First-principles data

When the recoil ejection of HfF from the surface of amorphous HfO₂ with 2 F substituted for each O at 7.5 per nm², from the bare surface (HfF with 6 Hf-F bonds to the surface given 8.571 eV of translational energy straight out along the normal, its Hf starting 1.82 Å under the highest atom, single run in a 1.19 nm² cell at 0 K) is calculated with r2SCAN molecular dynamics (remark: may be off, as the trajectory didn't conserve energy well; a learned potential made the glass), the ΔPE at 20.04 fs is 1.31 eV, the ΔPE at 41.04 fs is 3.06 eV, the ΔPE at 69.59 fs is 4.30 eV, the ΔPE at 119.34 fs is 5.58 eV, the ΔPE at 179.34 fs is 5.70 eV and the ΔPE at 248.34 fs is 6.21 eV.

When one impact of a neutral 15 eV Ar atom on initially bare Cu(111), after adding 9.1 Cl per nm² (incident along the normal, aimed at a point 0.1 Å from the highest atom, which is Cl, on a line that passes 0.11 Å from Cl 1.6 Å above the top and 1.10 Å from Cu 0.4 Å below the top, slab at 0 K, depths below the host's highest atom, negative above it) is calculated with r2SCAN molecular dynamics (remark: one trajectory, not a mean), the ΔPE at 92 fs is 7.72 eV, the ΔPE at 118.8 fs is 8.67 eV, the ΔPE at 159 fs is 8.89 eV and the ΔPE at 520.7 fs is 3.52 eV.